Computed values

KBaSeI (P4/mmm) was studied in r2SCAN meta-GGA (remark: doubtful), where its hole mass (harmonic mean over directions) equals 0.599 m_e.
Within GGA-PBEsol, Ca4H6BrCl (C2/m) (remark: doubtful: it relaxed to a cell whose proportions differ from the given one's by over 8%) is found to have a hole mass (harmonic mean over directions) of 0.199 m_e, a shear modulus (Hill average) of 30.69 GPa, a Young's modulus (Hill average) of 75.57 GPa, a highest zone-centre vibration of the computed cell of 1123 cm⁻¹, an energy of mixing from Ca2H3Br and Ca2H3Cl in the P-3m1 structure of 2.819 meV/atom and a Poisson's ratio (Hill average) of 0.231.